DFT results

Al2MgS4 in R-3m, atomically thin sheet, number of layers: 1 / SevenNet-0+D3(BJ) (machine-learned potential) / cleavage energy: 0.29 J m-2
Cd2Sn3O8 in C2/m, (110) surface, 10.9 Å film / PBE0@PBE / calculated energy gap: 3.34 eV
Al3CoPtIr in P4mm / PBE (remark: doubtful: it includes the strain energy of another functional's geometry) / formation energy: -0.76 eV atom⁻¹
ScGeBiTe4 in R3m / r2SCAN (remark: doubtful: it includes the strain energy of another functional's geometry) / formation energy: -0.59 eV atom⁻¹
AlCuCo in I4mm, (100) face, d_slab = 7.2 Å / PBEsol (remark: doubtful: it includes the strain energy of another functional's geometry) / surface energy: 2.41 J m-2
ordered W0.75Mo0.25 in Cmmm / PBE / average DOS within approximately ±0.2 eV of the Fermi level: 0.495 states/eV per atom
AlGa2NP2 in Imm2 / PBEsol / length of lattice vector a: 3.616 Å / cell parameter along the b axis: 3.666 Å / c lattice constant: 15.02 Å / D_calc: 4.044 g/cm3 / avg. NN distance rNN: 2.159 Å / smallest interatomic separation: 1.990 Å
layered hexagonal AlN, Ga substitutional on Al (Ga_Al), 1/16 substitution / PBE / energy of substitution: 2.37 eV
SrGe2 in P-3m1, neutral Sr interstitial, 27-atom cell, Sr-rich / PBE / defect formation energy: 3.12 eV
Ge3Si11 in R3m, neutral missing Si atom (v_Si) (site 9 of 11), supercell size: 42 atoms, chemical potential limit: Si-rich / rev-vdW-DF2 (remark: doubtful: it includes the strain energy of another functional's geometry) / defect formation energy: 2.38 eV
Ta2NbC3 in I4/mmm, B substituting for C (next to 4 Nb and 2 Ta), 1 in 15 / PBE / length of lattice vector a: 3.170 Å / c lattice constant: 13.49 Å / average bond length at the dopant site (6 nearest neighbors): 2.247 Å / atomic volume change ΔΩ/Ω0: 0.489 %
ScInGaAlN4 in P2/m / PBEsol / calculated energy gap: 1.81 eV
LiI in Fm-3m, (110) face, d_slab = 8.5 Å / HSE06@PBE / calculated min. direct gap: 4.671 eV; vs observed: bulk LiI (rock salt, Fm-3m): band gap 6.1 eV (mostly low-temperature values)
BiSbTe3 in Cm, atomically thin sheet, 2 ML / r2SCAN+D4 / hole conductivity effective mass (directional harmonic mean): 2.321 m_0
ordered Cd0.5Zn0.5S in P3m1, (11-20) face, d_slab = 7.9 Å / PBE+D3(BJ) / electron affinity χ: 3.87 eV
Zr2NbMoN4 in Pmm2, neutral Mo vacancy, 32-atom cell / LDA / average DOS within approximately ±0.4 eV of the Fermi level: 0.392 states/eV per atom